First-principles data

| crystal | system | theory | remark | result |
|---|---|---|---|---|
| β-Si3N4(0001) with 6.0 surface NH2 and 6.0 surface NH species per square nanometre | reaction N-H* + SiI4 → N-SiI3* + HI (first ligand exchange), cell cross-section 1.50 nm² parallel to the surface | transition-state theory on HSE06-D3(BJ)//r²SCAN+rVV10 | r2SCAN+rVV10 missed its lab check on barriers; a lower path may exist | log10 of the reaction rate per free site in s⁻¹ from the gas at 1 Torr and 100 °C -3.8; log10 of the reaction rate per free site in s⁻¹ from the gas at 1 Torr and 200 °C -3.2; log10 of the reaction rate per free site in s⁻¹ from the gas at 1 Torr and 300 °C -2.8; log10 of the reaction rate per free site in s⁻¹ from the gas at 1 Torr and 400 °C -2.5; log₁₀ of the first-order rate constant for reaction from the adsorbed state, in s⁻¹, at 100 °C -0.1; log₁₀ of the first-order rate constant for reaction from the adsorbed state, in s⁻¹, at 200 °C 2.4 |
| WOF3 adsorbed on Si-terminated tetragonal WSi2(112) | - | detailed balance with unit sticking on optB88-vdW//rev-vdW-DF2 | the same calculation in rev-vdW-DF2 missed its lab check on binding energies; some starts fell apart, so it may be short-lived | common logarithm of the desorption rate coefficient k_des in s⁻¹ at 200 °C -16.1; common logarithm of the desorption rate coefficient k_des in s⁻¹ at 300 °C -10.0; common logarithm of the desorption rate coefficient k_des in s⁻¹ at 400 °C -5.8 |
| amorphous indium gallium zinc oxide with an atomic ratio of In:Ga:Zn = 1:1:2 | O atom (bonded to 2 In and 2 Zn; 2.81 Å from the defect) at interstitial H (charge +1; as a hydroxyl; nearest metals In at 2.5 Å, In at 2.6 Å, Zn at 2.7 Å, In at 2.8 Å and Zn at 2.8 Å) | LAK on r²SCAN geometries | such values missed their lab check; a learned potential made the glass | ¹⁷O C_Q -2.81 MHz |
| splitting of CCH2CH2CCCH2CHC* into co-products CCH2CH2C* and CCH2CHC* on the (211) face of iridium | - | rev-vdW-DF2 | - | C···C distance in the TS, breaking bond 1.83 Å; imaginary frequency of the transition state (magnitude, rigid slab) 344 1/cm; net charge on the adsorbate at the saddle point (Bader partitioning) -0.95 e; zero-point energy correction to the forward activation energy -0.09 eV |
| non-crystalline Al2O3 with 7.2 surface OH groups per square nanometer | MoCl5 adsorbed on a full inhibitor layer of ethanethiol (bound by EtSH + OH* → C2H5S* + H2O; 4.5 per nm²), cell footprint 1.11 nm² | optB88-vdW//r²SCAN+rVV10 | not checked against measurements; one patch of a glass that a learned potential made; the slab has a lower form | energy change on adsorption of the intact molecule (negative if bound) -1.27 eV |
| gaseous NEt2⁺ | singlet, rearranged, cation of: diethylaminyl radical | ωB97X-D3(BJ) | - | Hirshfeld charge on N 0.01 e |
| monoclinic (P21/c) HfO2 with Ca on 6.25% of the cation sites and compensating vacancies on 3.12% of the O sites | clamped to the polar phase's (001) plane at 0% biaxial strain, in its own lowest orientation, one quasi-random Hf30Ca2O62 cell | r²SCAN | not checked against measurements | minimum pseudocubic lattice parameter 5.034 Å; intermediate pseudo-cubic cell parameter 5.257 Å; pseudocubic long-axis length 5.306 Å |
| Si dangling bond (backed by three Si) with added OH near the interface of HfO2 on Si(001) | 0.6 Å below the upper HfO2/Si(001) interface (interface 1), in the Si | HSE | one site in one model; the site was built around H, so may be tight; a lower structure may be missing; not checked against measurements | passivation reaction energy (negative if exothermic) exchanging atoms with O2 molecules and H2 molecules (Fermi level at mid-gap of Si) -3.88 eV; reaction energy ΔE of defect + H2O → passivated defect + 1/2 H2 (Fermi level at Si midgap, negative when exothermic) -1.27 eV |